Calculated properties

LDA gives the (010) zirconium germanate surface (P2_1/c, #14) (4.7 Å film) a VBM depth below vacuum of 7.8 eV.
r2SCAN gives the (001) HfVO4 surface (Pmmm, #47) (10.0 Å film) a net spin moment of 0.2 Bohr magnetons per atom.
r2SCAN predicts that a neutral C vacancy defect (site 2 of 2) in Hf8C3N2 (C2/m, #12) (26-atom cell) has an electronic DOS in a window of about ±0.4 eV centered on the Fermi energy of 0.489 states/eV per atom.
PET-OMat-S+D3(BJ) (machine-learned potential) gives ordered In0.875Al0.125P (Fmm2, #42) a bulk modulus B of 68 GPa.
optB86b-vdW gives the (100) YNi4Sb2 surface (P4_2/mnm, #136) (7.4 Å film) a calculated band gap of 0.0 eV.
HSE06 gives a film, in (11-20) orientation, of PtNiO2 (about 7 Å thick (on the ordered crystal's own axes)) (remark: not the ground state) an electronic DOS in a window of about ±0.2 eV centered on the Fermi energy of 0.199 states/eV per atom and a highest spin moment of any atom of 1.526 μ_B.
r²SCAN+rVV10 gives SrCaPd6Ga (Cm) a calculated band gap of 0.0 eV.
EV93 predicts that the (100) surface of KNa2CrO4 (I-42m) (14.4 Å film) has a net spin moment of 0.1 Bohr magnetons per atom.
PBEsol predicts that the (11-20) LaRuSbO6 surface (P312, #149) (5.3 Å film) (remark: doubtful) has a vacuum work function of 5.3 eV.
r2SCAN gives a neutral Na vacancy in NaTlS3 (Cm) (30-atom cell) a calculated maximum bandgap in the neighbourhood of the Fermi energy of 1.274 eV and a calculated energy gap between occupied and unoccupied states of 0.000 eV.
HSE06 gives a neutral Au-on-Ni antisite (site 2 of 3) in Ni3Au3InSn5 (P3m1) (36-atom cell) an electronic DOS in a window of about ±0.4 eV centered on the Fermi energy of 0.331 states/eV per atom.
LDA predicts that Tl2TaNbO2Br8 (P1, #1) (remark: doubtful: it includes the strain energy of another functional's geometry) has a mixing energy relative to TlNbOBr4 and TlTaOBr4 in the C2 structure of 1.068 meV/atom.
vdW-DF-cx gives CaNi4O8 (R-3m, #166) an electronic DOS in a window of about ±0.4 eV centered on the Fermi energy of 0.616 states/eV per atom, a DOS spin polarization near EF of 33.14 % and a highest spin moment of any atom of 1.201 μ_B.
r2SCAN predicts that the (11-20) surface of ZrCuSn (P-6m2) (6.6 Å film) has a surface formation energy of 1.5 J m⁻².
LDA gives CdHgS2 (R3m) a volume per atom of 24 Å^3/atom.
HSE06 gives a neutral Nb vacancy defect (site 1 of 4) in TaNb7N5 (Amm2, #38) (26-atom cell, from the pure elements) (remark: doubtful: it includes the strain energy of another functional's geometry) a formation enthalpy of 2.8 eV.